Computed values

amorphous SiO2 with 4.1 OH per nm², band of the Si-H stretch of SiH bonded to Cl and two O (one mode per cell) at the reacting site after the step O-SiHCl2* + H2O → O-SiHCl(OH)* + HCl (earlier: SiHCl3 binds at O-H and loses Cl as HCl), 1.5 nm² cell by rev-vdW-DF2 (remark: not checked against measurements; one small patch, and a learned potential made the glass; the product may have lower forms) → IR intensity per cell with the field normal to the surface 34 km/mol
Si(001)-(2×1) surface terminated with hydrogen except at the reaction site, band of the scissor of GeH2 bonded to two Si (one mode per cell) at the reacting site before the step Cl* + H* → HCl(g) (with one atom from each of two neighbouring top atoms that aren't dimerised (GeH-Cl and GeH-H); each site atom also has an outer H), A_cell = 2.4 nm² by DFT (PBEsol) (remark: not checked against measurements) → IR intensity per cell with the field normal to the surface 12 km/mol
β-Si3N4(0001) functionalized with NH2 at 6.0/nm² and NH at 6.0/nm², band of the twist of NH2 bonded to two Si (mixed with the Mo-N stretch of N bonded to Mo and Si; Si-N stretch of N bonded to Mo and Si; the lower in wavenumber of 2 such; one mode per cell) at the reacting site after the step N-MoF5* + NH3 → N-MoF4(NH2)* + HF (earlier: MoF6 binds at N-H and loses F as HF; one surface proton had also moved), A_cell = 1.5 nm² by rev-vdW-DF2 (remark: not checked against measurements; the product may have lower forms) → IR intensity per cell with the field normal to the surface 170 km/mol
otherwise H-covered Ge(001)-2×1, band of the antisymmetric Si-H stretch of SiH3 bonded to Ge (4 modes per cell) at the reacting site after the step Si2H6(g) → SiH3* + SiH3* (at the two atoms of one dimer (bare Ge and bare Ge)), 2.6 nm² cell by DFT (PBEsol) (remark: not checked against measurements; the product may have lower forms; rough, from few k-points) → sum of the two in-plane components of the infrared intensity per cell 330 km/mol